DFT results

| Formula | Symmetry | Case | Theory | Remark | Result |
|---|---|---|---|---|---|
| Pd6BiO8 | Fm-3m | neutral Pd vacancy, 30-atom cell | PBEsol | - | density of states within about 0.4 eV of the Fermi energy 0.252 states/eV per atom |
| LaAgIn5 | P4/mmm, tetragonal | Sr_La defect, substitution level 1/4 | r²SCAN+SOC | - | ΔE_sub 0.8 eV |
| NaGaO2 | Pna21 | (010) surface, 10.8 Å film | PBEsol | - | EA 3.4 eV |
| AlBN2 | R3m | (11-20) surface, 7.1 Å film | sX-LDA | - | EA 2.6 eV |
| MnFe2Si | Fm-3m | In substituting for Si, 1 in 8 | PBEsol | - | density of states within about 0.4 eV of the Fermi energy 0.795 states/eV per atom; near-EF spin polarization 78.89 %; total spin moment per cell 23.02 Bohr magnetons; highest spin moment of any atom 2.504 Bohr magnetons |
| ordered InP0.4As0.4Sb0.2 | Cm, monoclinic | H_i^{0} defect, 30-atom supercell, referenced to the pure elements | OFR2 | doubtful: it includes the strain energy of another functional's geometry | defect formation enthalpy ΔHf 1.4 eV |
| NiCo2Ge2 | P-6m2, hexagonal | (11-20) surface, t_film = 5.8 Å | r²SCAN | not the ground state | density of states within about 0.2 eV of the Fermi energy 0.701 states/eV per atom; near-EF spin polarization -30.49 %; highest spin moment of any atom 1.515 Bohr magnetons |
| Pb6SnSSe6 | Cm, monoclinic | - | r²SCAN | - | calculated width of the largest electronic gap close to EF 0.475 eV; calculated E_gap (HOMO-LUMO) 0.475 eV |
| La2AuGe | P4/mmm, tetragonal | (110) surface, t_film = 10.3 Å | BLYP | doubtful | density of states within about 0.2 eV of the Fermi energy 0.800 states/eV per atom |
| Mo2CoNiSi2 | R3m, rhombohedral | (11-20) surface, t_film = 7.7 Å | r²SCAN | - | surface energy γ 2.0 J/m2 |
| famatinite-type InGa3P4 | I-42m | neutral P-on-Ga antisite (site 1 of 2), 32-atom cell, from the pure elements | optPBE-vdW | - | defect formation enthalpy ΔHf 2.6 eV |
| SrPtAs | I4_1md, tetragonal | (100) surface, t_film = 12.8 Å | PBEsol | - | workfunction 3.3 eV |